K₂LiVS₄ [#70] by GGA-PBEsol → direction-averaged hole mass mh (harmonic mean) 1.893 m₀
HfTiN₂ [#59] by GGA-PBEsol → mean atomic volume 10.4 Å^3/atom
Zr2Ir [I4/mcm] by WC → electronic DOS in a window of about ±0.2 eV centered on the Fermi energy 1.093 states/eV per atom
In3Al5Sb8 [P3m1] by r²SCAN → formation energy -0.22 eV/atom